Simulation summary

HSE06 gives the (11-20) surface of ScCuOS (R-3m) (9.0 Å film) a theoretical band gap Eg of 2.17 eV. OFR2 predicts that Zr substituting for Hf (Zr_{Hf}) in Hf3N (R-3c) (1 in every 24 substituted) (remark: doubtful: it includes the strain energy of another functional's geometry) has a substitution energy of 0.04 eV. vdW-DF3-opt1 predicts that the (11-20) surface of Sc2O (P-3m1) (8.0 Å film) has a workfunction of 3.31 eV. r²SCAN predicts that neutral Y on the Cu site (Y_{Cu}) in Y2Ni4CuP3 (P-4m2) (40-atom simulation cell, with respect to the elemental phases) has an E_form of 1.32 eV. SevenNet-0 (machine-learned potential) predicts that Ti2IrSi2 (P4/mbm) has a volume of 14.8 A^3/atom. HSE06 predicts that Fe6CoNi3 (P4mm) (remark: doubtful: it includes the strain energy of another functional's geometry) has an E_form of -0.11 eV/atom. PBEsol gives ordered InGa0.5Al0.5Se3(010) (C2/c) (8.2 Å thick) an E_vac − E_VBM of 5.68 eV. HISS gives an ultrathin sheet of NpSeO5 (P21/m) (2 ML) (remark: doubtful: the result may owe much to the strain of another method's geometry) a theoretical band gap Eg of 4.40 eV.